Simulation summary

With r2SCAN+rVV10+SOC, we obtain for trigonal MnNiPdO₆ (P312, trigonal) a net magnetization of 0.33 μB per atom.
With DFT-LDA, we obtain for monoclinic LiAgAl₂TeSe₃ (Cm, monoclinic) (remark: doubtful: it includes the strain energy of another functional's geometry) an enthalpy of formation of -0.70 eV per atom.